Relaxed structures from a DFT study of a free-standing 1.19 nm thick (111) film of Ag (Fm-3m); 5 atomic layers, with 6.9 H atoms/nm² adsorbed in an ordered layer on the top face

They can include metastable forms, forms that only their symmetry keeps from distorting, and reference structures, such as a clean host or a free molecule. Many lattices were held, and may come from another functional.

A film (10 Ag and 1 H atoms), relaxed in PBEsol:
11
Lattice="4.3541 2.5138 0 -1.4514 2.5138 0 0 0 24.5" pbc="T T F"
Ag 1.35 0.781 7.676
Ag 2.804 3.298 7.686
Ag 1.335 2.449 9.981
Ag 4.238 2.45 9.986
Ag -0.149 1.591 12.295
Ag 1.316 4.109 12.29
Ag -0.138 3.27 14.578
Ag 2.757 3.262 14.638
Ag 2.769 4.948 16.924
Ag 1.327 2.441 17.003
H -0.139 3.269 17.845

A film (10 Ag and 1 H atoms), relaxed in PBEsol:
11
Lattice="4.3541 2.5138 0 -1.4514 2.5138 0 0 0 24.5" pbc="T T F"
Ag 1.465 0.851 7.655
Ag 2.919 3.366 7.655
Ag 0.003 0.021 9.961
Ag 1.454 2.536 9.951
Ag -0.023 1.711 12.261
Ag 2.855 1.702 12.265
Ag 2.843 3.408 14.532
Ag 1.384 0.891 14.62
Ag 4.271 2.583 16.863
Ag 1.346 2.571 16.984
H 2.824 1.753 17.79

A film (10 Ag and 1 H atoms), relaxed in PBEsol:
11
Lattice="4.3541 2.5138 0 -1.4514 2.5138 0 0 0 24.5" pbc="T T F"
Ag 1.464 0.847 7.597
Ag 2.921 3.365 7.604
Ag 0.012 0.013 9.905
Ag 1.463 2.526 9.903
Ag -0.023 1.684 12.215
Ag 2.89 1.69 12.209
Ag 1.406 0.862 14.497
Ag 2.844 3.374 14.554
Ag 4.279 2.553 16.839
Ag 1.389 2.561 16.918
H 1.365 0.871 17.751

A film (10 Ag and 1 H atoms), relaxed in PBEsol:
11
Lattice="4.3541 2.5138 0 -1.4514 2.5138 0 0 0 24.5" pbc="T T F"
Ag 1.468 0.848 7.61
Ag 2.922 3.363 7.609
Ag 0.013 0.008 9.917
Ag 1.463 2.521 9.908
Ag -0.002 1.676 12.217
Ag 2.882 1.664 12.222
Ag 2.88 3.34 14.491
Ag 1.422 0.822 14.576
Ag 4.32 2.495 16.824
Ag 1.394 2.482 16.941
H 2.875 1.66 17.747

A film (10 Ag and 1 H atoms), relaxed in r2SCAN:
11
Lattice="4.3541 2.5138 0 -1.4514 2.5138 0 0 0 24.5" pbc="T T F"
Ag 1.461 0.844 7.477
Ag 2.916 3.36 7.477
Ag 0.006 0.004 9.845
Ag 1.458 2.518 9.834
Ag 0 1.677 12.203
Ag 2.883 1.665 12.204
Ag 2.884 3.342 14.523
Ag 1.43 0.826 14.631
Ag 4.325 2.498 16.915
Ag 1.395 2.482 17.067
H 2.879 1.663 17.888
